Computed values

[r²SCAN] low-density non-crystalline InGaZnO₄ (mass density 5.24 g/cm³), Zn atom (bonded to 4 O; 3.83 Å from the defect) at an O vacancy holding one H (charge -1; as H on metal; the missing O was bonded to 1 Ga and 2 Zn; nearest metals Zn at 1.6 Å, Ga at 1.7 Å, Zn at 2.1 Å, Zn at 2.8 Å and Zn at 3.7 Å) (remark: such values missed their lab check; a learned potential made the glass; it may ionize in a larger cell; metals trap two of the electrons, and in HSE06 such forms are almost never as stable as charge +1): quadrupole coupling C_Q of ⁶⁷Zn = 21.5 MHz, field-gradient asymmetry η = 0.28
[r2SCAN+rVV10] TiCl4 adsorbed on bare monoclinic ZrO2(001), coverage 0.93 per nm², intact (remark: the surface is metastable, as it has a lower form; at best metastable, as a reacted form is lower in r2SCAN+rVV10): shortest bond from adsorbate Cl to surface Zr = 2.70 Å, shortest bond from adsorbate Ti to surface O = 1.73 Å, largest change in Ti-Cl bond length on adsorption = 0.335 Å
[r2SCAN+rVV10] amorphous SiO2 of low density, one H2 molecule, at one cell's lowest site, centred 3.11 Å from the nearest atom of the undisturbed glass, closest contact H to O 2.77 Å (remark: not checked against measurements; the glass is a bond-switching model): solution energy (from the free gas, negative if bound) = -0.11 eV, zero-point correction to the solution energy = 0.05 eV
[binary-encounter-Bethe (BEB) theory on Hartree-Fock orbitals with an ωB97M-V threshold] gaseous VO2, name: vanadium dioxide (remark: not checked against measurements; its ionization threshold is unsure; Hartree-Fock's electronic state may differ from DFT's): peak total electron-impact ionization cross section = 5.96 Å², electron energy at the peak of the ionization cross section = 100 eV